Formula  Symmetry  System  Theory  Remark  Formation energy [eV]
GeS4SeSn4  Cm  neutral interstitial Ge, 30-atom supercell, elemental reference states  OFR2  doubtful: it includes the strain energy of another functional's geometry  2.18